Formula	Space group	Functional	Electron effective mass [m_e]
Cd₄Pb₂Se₃Te₃	Cm, monoclinic	r²SCAN-L	0.38
cesium lithium tin chloride CsLiSn₄Cl₁₀	I422, tetragonal	GGA-PBEsol	0.57